| formula | space group | case | expt. | functional | remark | result |
|---|---|---|---|---|---|---|
| Y2Ni2Cu | Immm | (011) surface, no spin | - | PBEsol | - | γ_surf 1.4 J/m^2 |
| NiYSi3 | #65 | (131) surface | - | r2SCAN | on (131), next to Ni, Si and Y | r²SCAN co-adsorption energy of adjacent H2 fragments -0.58 eV |
| V2SiO5 | #141 | - | - | a search for hops corrected in HSE06 (with a learned potential, which alone relaxed some or all structures) | - | Em (Cu_i, lowest-barrier path, HSE06) 1.407 eV |
| YScO4 | #8 | - | - | derived from HSE06, and from the study of self-trapping (r2SCAN, with the carrier's self-interaction removed), with any spin-orbit correction | - | calculated energy gap, corrected for any spin-orbit coupling, minus the depth of the self-trapped hole (STH) state measured from the VBM 3.62 eV |
| Ti3O5 | #12 | - | formation enthalpy -2459.4 kJ/mol (298 K) | r2SCAN+U | - | heat of formation -3.2 eV atom⁻¹ |
| Ce3Si4 | Immm | - | - | r2SCAN | - | density 5.61 g/cm^3; decomposition energy ΔEd (compound minus competing phases) -18 meV/atom; cohesive energy Ec 5.12 eV atom⁻¹; DOS at the Fermi level 0.70 per eV per atom |
| MgHf5N5 | C2/m | - | - | r2SCAN | - | magnetization M 0.0 μB per atom |
| Fe7Ta2 | #69 | (110) surface | - | r2SCAN | - | work function 4.2 eV |
| Cu3IO4 | #225 | - | - | r2SCAN | - | shear elastic modulus 53 GPa; modulus of elasticity 142 GPa |
| Zr3Ge2 | #127 | (201) surface | - | r2SCAN | - | γ_surf 1.8 J/m^2 |
| Hf3AuCa24O32 | #123 | - | - | r2SCAN | - | bulk modulus K 108 GPa |
| D019 Mg0.25Cd0.75 | #194 | (10-10) surface, slab: large | - | RPBE | relaxed again to a volume 10% larger than its try's | E_ads(O) from RPBE 0.16 eV |
| Bi2Te3 | #166 | - | - | r2SCAN+D3 | - | exfoliation energy normalised by in-plane area 19.8 meV/Å^2 |
| TcTa8Ga7F48 | #1 | - | - | r2SCAN | the magnetic order is undecided | maximum on-site magnetic moment 3.13 Bohr magnetons; volume magnetization μ0M 0.04 T; lowest energy among non-FM spin configurations, referenced to FM 0.0 meV per magnetic atom |
| tetragonal HfSrO3 | #140 | Lu at the Hf position | - | r2SCAN, against HSE06's band edges | - | defect acceptor level above the valence band edge 1.19 eV; depth of the deepest CTL from the closest band edge 1.19 eV |
| Cu3AsS4 | #215 | - | Cu3AsS4 (phase not stated): shear modulus 47.5 GPa (298 K, ultrasound), Young's modulus 132 GPa (298 K) | r2SCAN | - | shear elastic modulus 31 GPa; modulus of elasticity 83 GPa |
| Ir16Hf15La8Li | #115 | - | - | PBEsol | - | bulk modulus K 134 GPa |
| In3CuAs2Se2 | #115 | - | - | HSE06 with spin-orbit coupling | - | calculated E_gap 0.4 eV |
| Ir2Co13 | #2 | As interstitial | - | r2SCAN | - | effective volume of one added arsenic atom 16.5 Å^3; change in total magnetic moment of the cell on adding one As atom -1.72 Bohr magnetons |
| PdTi15S32 | R3m | - | - | r2SCAN | - | heat of formation -1.4 eV atom⁻¹ |
| monoclinic ZrO2 | P21/c | Ca on Zr's site | - | the study of a defect (r2SCAN, against HSE06's band edges, with one trapped carrier's self-interaction removed) | - | ΔHf of the defect at EF = E_VBM + Eg/2 in its most favorable growth limit 0.45 eV |
| Al2BaGe2 | #139 | (001) surface | - | r2SCAN | - | γ_surf 0.5 J/m^2 |
| pyrochlore Sc2Mn2O7 | - | - | - | r2SCAN | - | density 4.72 g/cm^3; decomposition energy ΔEd (compound minus competing phases) -25 meV/atom; cohesive energy Ec 6.00 eV atom⁻¹ |
| Ir2TaMg | #225 | (110) surface | - | r2SCAN | - | E_ads of CO (r2SCAN) -2.12 eV |
| In2ZnGeN4 | #31 | - | - | r2SCAN | - | bulk modulus K 154 GPa |
| Ba5Ge2N6 | C2/c | Rh on Ge's site | - | the study of a defect (r2SCAN, against HSE06's band edges) | - | ΔHf of the defect at EF = E_VBM + Eg/2 in its most favorable growth limit 1.51 eV; defect formation energy E_f (most stable site, EF at mid-gap, growth conditions favoring the defect) 1.51 eV |
| TiGe | #62 | - | TiGe (orthorhombic, Pmm2): density 5.86 g/cm³ | r2SCAN | - | density 6.28 g/cm^3; cohesive energy Ec 4.91 eV atom⁻¹; DOS at the Fermi level 0.218 per eV per atom |
| InHf2C MAX phase | - | (0001) surface | - | RPBE | on the Hf side of (0001), next to Hf | RPBE activation energy for N2* dissociation 0.85 eV; E_ads(dissociated N2, adjacent fragments, RPBE) -2.01 eV |
| Rh3Bi2S2 | C2/m | - | - | r2SCAN+rVV10 | - | density 9.58 g/cm^3; cohesive energy Ec 4.53 eV atom⁻¹; DOS at the Fermi level 0.42 per eV per atom |
| Na2ZrS3 | C2/m | - | - | r2SCAN+rVV10 | - | V/N 21 Å³ per atom |
| AgCuCdSiTe4 | I-4 | - | - | r2SCAN+rVV10 | - | shallow-donor binding energy in the hydrogenic effective-mass approximation 8.0 meV; hydrogenic donor radius 72.6 angstrom; static dielectric constant for point-charge screening 12.4 |
| SrTiSi2O7 | Cmcm | neutral O vacancy, O-rich | - | r2SCAN | - | formation energy E_f 5.2 eV |